Computed values

According to DD-PBE0 + transition-state theory with r2SCAN prefactors, V_O defect in amorphous In-Zn oxide, In/Zn = 1/1 (remark: a learned potential made the glass; not checked against measurements) has a σ(E_a) of the defect diffusivity across samples, q = +2, T = 100–400 °C of 0.15 eV. According to PBEsol, diffusion of the pair of substitutional W and a vacancy on Al sites in bulk CsCl-type IrAl (remark: not checked against measurements) has an activation energy for migration of 3.97 eV. According to r2SCAN, bulk ZnTe (F-43m) in which 1.56% of the tellurium sites are occupied by chlorine (impurity density 2.8×10²⁰ cm⁻³) (ordered doping with neutral centers, lattice parameters constrained to undoped r2SCAN+rVV10 values, excluding spin-orbit coupling) (remark: not checked against measurements) has a ΔE of the lowest split CBM level (doped minus undoped) of -0.211 eV, a spectral weight of the lowest CBM-derived level of 63 %, a doping-induced shift of the second-lowest level of the split conduction band edge of 0.170 eV and a CB-edge spectral weight in the 2nd-lowest split level of 33 %. At the harmonic transition-state theory on RPBE//rev-vdW-DF2 level, the reaction Mo((CH3)3CN)2Cl2* + Al* → Mo((CH3)3CN)2Cl* + AlCl* on Mo(110) precovered with 14.3 Al per nm² (1.75 nm² cell) (remark: an adsorbed state may be short-lived; it may split as it lands; may be too fast, as any rise to the separated fragments isn't counted) shows a common logarithm of the rate constant of the forward reaction in s⁻¹ per site, at 200 °C and unit coverages of 9.3, a common logarithm of the rate constant of the forward reaction in s⁻¹ per site, at 300 °C and unit coverages of 10.0 and a common logarithm of the rate constant of the forward reaction in s⁻¹ per site, at 400 °C and unit coverages of 10.4.